DFT results

## monoclinic ZrO2 (P2_1/c), N_O-Ti_Zr pair, charge +2, spin 1/2, on the O site with 3 Zr at a mean 2.09 Å, about C1 symmetry, nucleus: O with 1 Ti at 1.94 Å and 2 Zr at 2.14 to 2.23 Å, 2.47 Å from the atom with the most spin
HSE06 results
isotropic ¹⁷O hyperfine coupling a: -12.1 MHz
axial ¹⁷O hyperfine coupling b (A∥ = a + 2b): -8.80 MHz
quadrupole coupling eQVzz/h of ¹⁷O: -1.85 MHz
field-gradient asymmetry η: 0.36
net spin on the atom (in its Voronoi cell): 0.054 electrons
net s spin on the atom (in its PAW sphere): 0.002 electrons

## monoclinic HfO2, Sc_Hf-W_Hf pair, charge +2, spin 1/2, about C1 symmetry, nucleus: O with 1 W at 1.98 Å, 1 Hf at 2.10 Å and 1 Sc at 2.10 Å, 2.75 Å from the atom with the most spin
HSE06 results
isotropic ¹⁷O hyperfine coupling a: -6.12 MHz
axial ¹⁷O hyperfine coupling b (A∥ = a + 2b): -4.39 MHz
quadrupole coupling eQVzz/h of ¹⁷O: -3.10 MHz
field-gradient asymmetry η: 0.35
net spin on the atom (in its Voronoi cell): 0.024 electrons
net s spin on the atom (in its PAW sphere): 0.001 electrons

## alpha-quartz SiO2 (P3_221), C_O-S_O pair, charge +1, spin 1/2, about C1 symmetry, nucleus: O with 2 Si at 1.60 to 1.62 Å, 2.73 Å from the atom with the most spin
DD-PBE0 on HSE06 geometries results
isotropic ¹⁷O hyperfine coupling a: -21.1 MHz
axial ¹⁷O hyperfine coupling b (A∥ = a + 2b): -2.89 MHz
quadrupole coupling eQVzz/h of ¹⁷O: -5.33 MHz
net spin on the atom (in its Voronoi cell): 0.019 electrons

## zircon-type HfSiO4, B_Si-B_Si pair, charge -1, spin 1/2, about C1 symmetry, nucleus: O with 1 B at 1.45 Å and 2 Hf at 2.13 to 2.23 Å, 2.51 Å from the atom with the most spin
PBEsol on HSE06 geometries results
remark: this charge is never the stable one
isotropic ¹⁷O hyperfine coupling a: -2.41 MHz
axial ¹⁷O hyperfine coupling b (A∥ = a + 2b): -12.7 MHz
quadrupole coupling eQVzz/h of ¹⁷O: -3.07 MHz
net spin on the atom (in its Voronoi cell): 0.082 electrons

## tetragonal GeO2, Os_Ge defect, charge +1, spin 3/2, about D2h symmetry, nucleus: O with 3 Ge at 1.88 to 1.91 Å, 3.45 Å from the atom with the most spin, mean of 4 alike
PBEsol on HSE06 geometries results
remark: the ground state is unsure; not a gapped ground state in this method
isotropic ¹⁷O hyperfine coupling a: -3.60 MHz
axial ¹⁷O hyperfine coupling b (A∥ = a + 2b): -0.69 MHz
quadrupole coupling eQVzz/h of ¹⁷O: 7.97 MHz
net spin on the atom (in its Voronoi cell): 0.016 electrons

## monoclinic Ga1 In1 O4 Zn1 (P2/m), Au_Ga defect, Ga and Zn ordered in rows, charge -1, spin 1/2, about Cs symmetry, nucleus: O with 2 Zn at 1.90 Å, 1 Ga at 1.94 Å and 1 Au at 2.35 Å, 2.35 Å from the atom with the most spin
PBEsol on HSE06 geometries results
isotropic ¹⁷O hyperfine coupling a: -29.0 MHz
axial ¹⁷O hyperfine coupling b (A∥ = a + 2b): -11.4 MHz
quadrupole coupling eQVzz/h of ¹⁷O: 0.65 MHz
net spin on the atom (in its Voronoi cell): 0.071 electrons

## alpha-Al2O3 (R-3c), Co_i defect, charge 0, spin 1/2, about C1 symmetry, nucleus: O with 4 Al at 1.89 to 2.00 Å and 1 Co at 2.24 Å, 2.24 Å from the atom with the most spin
DD-PBE0 on HSE06 geometries results
remark: this charge is never the stable one
isotropic ¹⁷O hyperfine coupling a: -31.2 MHz
axial ¹⁷O hyperfine coupling b (A∥ = a + 2b): -4.35 MHz
quadrupole coupling eQVzz/h of ¹⁷O: 2.05 MHz
net spin on the atom (in its Voronoi cell): 0.021 electrons

## ordered Hf0.5Zr0.5O2 (Pc), Mg_Hf-N_O pair, polar orthorhombic phase, Hf and Zr in alternate (001) planes, charge +2, spin 1/2, on the O site with 2 Hf and 1 Zr at a mean 2.11 Å, about C1 symmetry, nucleus: O with 1 N at 1.34 Å, 1 Mg at 2.09 Å, 1 Zr at 2.39 Å and 1 Hf at 2.89 Å, 1.34 Å from the atom with the most spin
PBEsol on HSE06 geometries results
isotropic ¹⁷O hyperfine coupling a: -9.80 MHz
axial ¹⁷O hyperfine coupling b (A∥ = a + 2b): -35.1 MHz
quadrupole coupling eQVzz/h of ¹⁷O: -11.4 MHz
net spin on the atom (in its Voronoi cell): 0.204 electrons

## cubic Y2O3, O_i-O_i pair, charge +1, spin 1/2, about C1 symmetry, nucleus: O with 1 O at 1.46 Å and 3 Y at 2.23 to 2.43 Å, part of the defect, 2.72 Å from the atom with the most spin
DD-PBE0 on HSE06 geometries results
isotropic ¹⁷O hyperfine coupling a: 2.41 MHz
axial ¹⁷O hyperfine coupling b (A∥ = a + 2b): -0.75 MHz
quadrupole coupling eQVzz/h of ¹⁷O: -18.1 MHz
net spin on the atom (in its Voronoi cell): 0.003 electrons

## sinoite (Si2N2O), Al_Si-P_Si pair, charge -1, spin 1/2, about C1 symmetry, nucleus: O with 2 Si at 1.61 to 1.62 Å, 3.88 Å from the atom with the most spin
HSE06 results
remark: this charge is never the stable one
isotropic ¹⁷O hyperfine coupling a: -8.07 MHz
axial ¹⁷O hyperfine coupling b (A∥ = a + 2b): -0.72 MHz
quadrupole coupling eQVzz/h of ¹⁷O: -5.24 MHz
field-gradient asymmetry η: 0.14
net spin on the atom (in its Voronoi cell): 0.007 electrons
net s spin on the atom (in its PAW sphere): 0.001 electrons

## anatase (TiO2), Co_Ti defect, charge -1, spin 2, about Cs symmetry, nucleus: O with 2 Ti at 1.87 to 1.94 Å and 1 Co at 2.02 Å, 2.02 Å from the atom with the most spin
r2SCAN on HSE06 geometries results
remark: in a test radical the isotropic part was over 25% off the all-electron value
isotropic ¹⁷O hyperfine coupling a: -17.5 MHz
axial ¹⁷O hyperfine coupling b (A∥ = a + 2b): -3.17 MHz

## Mg1 O1, Ti_Mg-V_O pair, charge +1, spin 1/2, about C2v symmetry, nucleus: O with 5 Mg at 2.11 to 2.12 Å and 1 Ti at 2.13 Å, 2.13 Å from the atom with the most spin
PBEsol on HSE06 geometries results
isotropic ¹⁷O hyperfine coupling a: -0.87 MHz
axial ¹⁷O hyperfine coupling b (A∥ = a + 2b): -3.27 MHz
net spin on the atom (in its Voronoi cell): 0.027 electrons

## β-Ga2O3, Cl_O-Fe_Ga pair, charge +1, spin 5/2, on the O site with 3 Ga at a mean 1.91 Å and the Ga site with 6 O at a mean 2.00 Å, about C1 symmetry, nucleus: O with 3 Ga at 1.88 to 2.04 Å and 1 Fe at 2.13 Å, 2.13 Å from the atom with the most spin
HSE06 results
isotropic ¹⁷O hyperfine coupling a: -9.43 MHz
axial ¹⁷O hyperfine coupling b (A∥ = a + 2b): -2.49 MHz
quadrupole coupling eQVzz/h of ¹⁷O: -2.10 MHz
field-gradient asymmetry η: 0.61
net spin on the atom (in its Voronoi cell): 0.073 electrons
net s spin on the atom (in its PAW sphere): 0.006 electrons

## tetragonal SrTiO3 (I4/mcm), Ag on Ti's site, charge 0, spin 1/2, about C1 symmetry, nucleus: O with 1 Ag at 1.97 Å, 1 Ti at 2.03 Å and 3 Sr at 2.60 to 2.77 Å, 1.97 Å from the atom with the most spin
HSE06 results
remark: this charge is never the stable one; some of the distortion may be the host's own
isotropic ¹⁷O hyperfine coupling a: -15.2 MHz
axial ¹⁷O hyperfine coupling b (A∥ = a + 2b): -7.55 MHz
quadrupole coupling eQVzz/h of ¹⁷O: -9.57 MHz
field-gradient asymmetry η: 0.03
net spin on the atom (in its Voronoi cell): 0.041 electrons
net s spin on the atom (in its PAW sphere): 0.002 electrons

## zircon (ZrSiO4), Al_Si defect, charge +1, spin 1, about C2 symmetry, nucleus: O with 1 Si at 1.63 Å and 2 Zr at 2.14 to 2.28 Å, 2.81 Å from the atom with the most spin, mean of 2 alike
PBEsol on HSE06 geometries results
remark: a lower, rearranged state exists; not a gapped ground state in this method
isotropic ¹⁷O hyperfine coupling a: -0.95 MHz
axial ¹⁷O hyperfine coupling b (A∥ = a + 2b): -2.38 MHz
quadrupole coupling eQVzz/h of ¹⁷O: -2.29 MHz
net spin on the atom (in its Voronoi cell): 0.031 electrons

## hexagonal La2O3 (P-3m1), F on O's site next to a vacancy of O, charge -1, spin 1, on the O site with 6 La at a mean 2.73 Å and the O site with 4 La at a mean 2.39 Å, about Cs symmetry, nucleus: O with 4 La at 2.32 to 2.41 Å, 4.54 Å from the atom with the most spin, mean of 2 alike
HSE06 results
isotropic ¹⁷O hyperfine coupling a: -0.66 MHz
axial ¹⁷O hyperfine coupling b (A∥ = a + 2b): -1.92 MHz
quadrupole coupling eQVzz/h of ¹⁷O: 0.90 MHz
field-gradient asymmetry η: 0.57
net spin on the atom (in its Voronoi cell): 0.042 electrons
net p spin on the atom (in its PAW sphere): 0.011 electrons